Ca6ZrO8 in Cmc2_1, (130) facet; r2SCAN meta-GGA (remark: on (130), C next to Zr, H to O); EFS(CH4 dissociation, adjacent fragments, r²SCAN): 0.36 eV
CaHf31C16N16 in R3m, (10-11) facet; r2SCAN meta-GGA (remark: on the CaHf7C4N4 side of (10−11), C next to Hf, H to C); EFS(CH4 dissociation, adjacent fragments, r²SCAN): 0.04 eV
Pd4Se in P-42_1c, (100) facet; r2SCAN meta-GGA (remark: on (100), nearest to Pd); EFS(CH4 dissociation, adjacent fragments, r²SCAN): 0.17 eV
TiIr4Zn3 in Im-3m, (110) surface; r2SCAN meta-GGA (remark: on the TiIr2Zn side of (110), next to Ir and Ti); EFS(CH4 dissociation, adjacent fragments, r²SCAN): -0.64 eV
Sc4Ru2ZnGa in P4/mmm, (112) surface; r2SCAN meta-GGA (remark: on (112), next to Ru and Sc); EFS(CH4 dissociation, adjacent fragments, r²SCAN): -1.06 eV
TaNbSi in Fmmm, (101) facet; r2SCAN meta-GGA (remark: on (101), C next to Nb, H to Nb and Ta); EFS(CH4 dissociation, adjacent fragments, r²SCAN): -0.83 eV
Ba3ZrTi2N6 in Pmmn, (001) surface; r2SCAN meta-GGA (remark: on (001), C next to Ba, H to N); EFS(CH4 dissociation, adjacent fragments, r²SCAN): -0.01 eV
ZrCu4Cd in F-43m, (111) facet; r2SCAN meta-GGA (remark: on the Cd side of (111), C next to Cd and Zr, H to Cu and Zr); EFS(CH4 dissociation, adjacent fragments, r²SCAN): 0.52 eV
HoCoSi in Pnma, (101) facet; r2SCAN meta-GGA (remark: on (101), nearest to Co and Ho); EFS(CH4 dissociation, adjacent fragments, r²SCAN): -0.21 eV
Y5Ru3 in I4/mcm, (001) surface; r2SCAN meta-GGA (remark: on (001), next to Ru and Y); EFS(CH4 dissociation, adjacent fragments, r²SCAN): -0.91 eV
ilmenite-type ZnTiO3, (0001) facet; r2SCAN meta-GGA (remark: on (0001), C next to Zn, H to O); EFS(CH4 dissociation, adjacent fragments, r²SCAN): 0.43 eV
AcNiIrInGa in P4/nmm, (001) surface; r2SCAN meta-GGA (remark: on the second side of (001), C next to Ac and Ni, H to Ni); EFS(CH4 dissociation, adjacent fragments, r²SCAN): -1.00 eV
SrO in P63/mmc, (10-11) surface; r2SCAN meta-GGA (remark: on (10−11), C next to Sr, H to O); EFS(CH4 dissociation, adjacent fragments, r²SCAN): -0.26 eV
ZrOsTe in F-43m, (110) facet; r2SCAN meta-GGA (remark: on (110), C next to Os, H to Os and Zr); EFS(CH4 dissociation, adjacent fragments, r²SCAN): -0.71 eV
Rh5Ge3 in P-3m1, (0001) facet; r2SCAN meta-GGA (remark: on (0001), next to Rh); EFS(CH4 dissociation, adjacent fragments, r²SCAN): 0.41 eV
HoCoSn in Pnma, (101) facet; r2SCAN meta-GGA (remark: on (101), nearest to Co); EFS(CH4 dissociation, adjacent fragments, r²SCAN): -0.18 eV